Simulation summary

compound; space group; case; theory; remark; result
fluorite-type PtSn2; Fm-3m; +1.2% biaxial strain in the (110) plane; DFT-r2SCAN; -; "D_calc 10.43 g/cm³; mean nearest-neighbour distance 2.802 Å; shortest Pt–neighbor distance in the first coordination shell 2.802 Å; longest Pt bond length in the first coordination shell 2.833 Å; strain perpendicular to the (110) plane -1.380 %"
LaO4Sr; Cm, no. 8; +1.5% isotropic strain within the (100) plane; TPSS; doubtful: the average over energy may be far from the value at the Fermi level itself, and can even change the other way; density of states N(E) averaged over approximately EF ± 0.2 eV 1.156 states/eV per atom